## tetragonal Au2FeMn5N2 [I4/mmm, #139]
PET-OMat-S (machine-learned potential) results
bulk modulus B: 137 GPa